Computed values

Crystal; Symmetry; System; Theory; Remark; Result; experimental value
molybdenum phosphide; P3m1, no. 156; aluminum-for-molybdenum substitution, substituted fraction x = 1/18; HISS; -; density of states within about 0.4 eV of the Fermi level 0.295 states/eV per atom; -
Sr3CaRh8; Cm; neutral Rh vacancy (site 2 of 4), 36-atom cell; HSE06; doubtful: the average over energy may be far from the value at the Fermi level itself, and can even change the other way; density of states within about 0.4 eV of the Fermi level 0.561 states/eV per atom; -
beta-tungsten(110) surface; -; 4.4 Å thick; r2SCAN; -; surface energy 3.8 J/m²; W (Im-3m): mean surface energy = 2.8 J/m² (crystal-vapor)
FeHf6Ni; C2/m, no. 12; neutral missing hafnium atom (12-fold site), simulation box of 32 atoms; r2SCAN+rVV10; -; density of states within about 0.4 eV of the Fermi level 0.942 states/eV per atom; -